r²SCAN+rVV10 run on bare Cu(111), reaction Hf(NMe2)4 → Hf(NMe2)3* + NMe2* (Hf(NMe2)4 = tetrakis(dimethylamido)hafnium) at a full inhibitor layer of pivalic acid (bound by tBuCOOH → C5H9O2* + ½ H2; 3.4 per nm²), 1.48 nm² cell (remark: an unconfirmed saddle; the inhibitors move aside, over an unknown barrier) finished: net Bader charge of the reacting Cu atom at the TS = 0.22 e, net Bader charge of the reacting Hf atom at the TS = 2.35 e, net Bader charge of the reacting N atom at the TS = -1.11 e